[r²SCAN+rVV10] monoclinic In3Sc2Te6U (C2/m, monoclinic): Bader partial charge averaged over Sc sites = 1.66 e, Bader partial charge averaged over In sites = 0.56 e, Bader partial charge averaged over U sites = 1.67 e, Bader partial charge averaged over Te sites = -1.11 e
[r²SCAN] monoclinic RbSe8Ti5 (C2/m, monoclinic): mean atomic volume = 22 A^3/atom
[r²SCAN+rVV10] orthorhombic BaGa2S2Te2 (Cccm, orthorhombic): conduction-band effective mass = 0.41 m_0
[r²SCAN] monoclinic Ga2HfRu (P21/m, monoclinic), 99Ru Mössbauer effect: Ru isomer shift relative to Ru metal = -0.33 mm/s, e²qQ for Ru = 0.45 mm/s, principal EFG component V_zz at the Ru site = 5.80 ×10²¹ V/m², electric field gradient asymmetry η at the ruthenium nucleus = 0.21
[r²SCAN+rVV10] monoclinic Ba3Na2PaS6 (C2/m, monoclinic): valence-band separation E_v1 − E_v2 within the VBM spin channel = 2.09 eV, splitting between the highest spin-up and highest spin-down valence states = 2.15 eV
[r²SCAN] rhombohedral K3O8RhY3 (R-3m, rhombohedral): hull distance = 60 meV atom⁻¹, cohesive energy E_c = 5.44 eV per atom, volumetric mass density = 4.22 g/cc
[r²SCAN] NdOs2B2 (Fddd): mean Bader atomic volume of neodymium = 18.6 Å³, mean Bader atomic volume of osmium = 19.3 Å³, mean Bader atomic volume of boron = 9.2 Å³
[HSE06] monoclinic Fe2I8Zr (C2/m, monoclinic): max. abs. magnetic moment per Fe atom (within atomic spheres) = 3.56 μ_B
[r²SCAN] tetragonal Ga6PdSr (P4/mmm, tetragonal): C11 = 116 GPa, C12 = 36.2 GPa, C13 = 56.0 GPa, C33 = 127 GPa, C44 = 29.6 GPa, C66 = 25.2 GPa
[r²SCAN+rVV10] RbSb2S4 (P-1): conduction-band effective mass = 0.55 m_0
[r²SCAN] tetragonal MoPd3 (I4/mmm, tetragonal): interband contribution to ε_2 at 0.5 eV = 51, interband contribution to ε_2 at 0.75 eV = 43, interband contribution to ε_2 at 1 eV = 38, interband contribution to ε_2 at 1.25 eV = 42, interband contribution to ε_2 at 1.5 eV = 41, interband contribution to ε_2 at 2 eV = 39
[r²SCAN] orthorhombic AuCaZn5 (Pnma, orthorhombic): plasma energy ħω_p = 2.79 eV, RMS Fermi velocity = 5.51 ×10⁵ m/s, resistivity–mean free path product (ρλ) = 37.9 ×10⁻¹⁶ Ω m², lowest free-carrier plasma energy = 2.48 eV, maximum plasma frequency = 3.11 eV, resistivity–mean free path product along the best axis = 31.4 ×10⁻¹⁶ Ω m²